Al(CH₃) on Ru(101̄5) | optB88-vdW//rev-vdW-DF2 (remark: the same calculation in rev-vdW-DF2 missed its lab check) | formation energy w.r.t. Al(s) + CH₄(g) + H₂(g) -1.75 eV
interstitial O in amorphous In-Ga-Zn oxide (In:Ga:Zn = 3:1:2), at a site where it rests at charge 0 as a peroxide ion, with O bonded to Zn at 2.16 Å, In at 2.21 Å, In at 2.40 Å, and O bonded to In at 2.12 Å, In at 2.25 Å, Fermi level at the conduction band minimum, against ½O2 | HISS (remark: a learned potential made the glass; not checked against measurements, and a related check on crystals missed; one site in one model) | formation energy at charge 0 0.57 eV
cyclo-CCHCH(O)CHCHCH adsorbed on Mo(110) | optB88-vdW//rev-vdW-DF2 (remark: the same calculation in rev-vdW-DF2 missed its lab check; some starts fell apart, so it may be short-lived) | formation energy taking H₂O(g), CH₄(g) and H₂(g) as reference states 4.35 eV
fluorine incorporated in place of oxygen in an amorphous In-Ga-O network (In-to-Ga ratio of 1 to 5), 3-site average, defect anion coordination 1 In + 2 Ga, EF = EC, chemical potentials from ½F₂ and ½O₂ | HSE06 (remark: a learned potential made the glass; not checked against measurements) | formation energy at charge +1 0.08 eV
interstitial F in amorphous In-Ga oxide (In:Ga = 1:1), at a site where it rests at charge -1 as a fluoride ion, with F bonded to In at 2.16 Å, In at 2.18 Å, Fermi level at the conduction band minimum, against ½F2 | HISS (remark: a learned potential made the glass; not checked against measurements; one site in one model; includes a lasting rearrangement of the glass) | formation energy at charge -1 -3.71 eV
Ir(cyclo[CCH2CH2CHCHCH2CH2CH])(acac) adsorbed on Ir(111), acac: acetylacetonate | RPBE//rev-vdW-DF2 (remark: the same calculation in rev-vdW-DF2 missed its lab check) | ΔEf [Ir(s), CH₄(g), H₂O(g), H₂(g) reference] 16.43 eV
near-interface oxygen vacancy in a-Al₂O₃/a-InGaZnO₄, distance to interface 1 = 5.1 Å, in a-Al₂O₃, Al coordination number 4, EF − E_VBM(a-InGaZnO₄) = 0, μ from the O₂ molecule | HSE06 (remark: one site in one model; a nearby site is lower; a lower state of another sort isn't counted; a lower structure may be missing; not checked against measurements) | formation energy of the defect with charge q = +2 -0.43 eV
Co(CH₂CHCH₂)(CO)₂ on Co(0001) | RPBE//rev-vdW-DF2 (remark: the same calculation in rev-vdW-DF2 missed its lab check) | ΔEf [Co(s), CH₄(g), H₂O(g), H₂(g) reference] 7.35 eV
CH3C(CH2)CH2 adsorbed on Al-terminated RuAl(100) | rev-vdW-DF2 (remark: this method missed its lab check) | E_form using CH₄ gas and H₂ gas as references 2.43 eV
amorphous indium gallium zinc oxide (In:Ga:Zn = 1:4:1 in atomic ratio) with interstitial oxygen, at a site where it rests at charge 0 as a peroxide ion, with O bonded to Ga at 1.92 Å, Ga at 1.95 Å, and O bonded to Zn at 2.07 Å, In at 2.25 Å, Fermi level at the conduction band minimum, against ½O2 | HSE06 (remark: a learned potential made the glass; not checked against measurements, and a related check on crystals missed; a single hole may be bound too weakly; one site in one model) | formation energy at charge -1 -0.52 eV
nitrogen vacancy near the Si₃N₄/Si(111) interface, depth 2.9 Å from interface 2 into amorphous Si₃N₄, site bonded to 3 Si, EF at VBM(Si), relative to gas-phase N₂ molecules | r2SCAN (remark: one site in one model; includes a wider rearrangement of the stack; not checked against measurements) | formation energy of the defect with charge q = -1 2.36 eV
interstitial O in amorphous InGaZnO4 (cooled at 3 K/ps), at a site where it rests at charge 0 as a peroxide ion, with O bonded to Ga at 2.06 Å, In at 2.37 Å, In at 2.44 Å, and O bonded to Ga at 1.86 Å, In at 2.44 Å, Fermi level at the conduction band minimum, against ½O2 | r2SCAN (remark: a learned potential made the glass; not checked against measurements, and a related check on crystals missed; one site in one model; includes a lasting rearrangement of the glass) | formation energy at charge 0 0.64 eV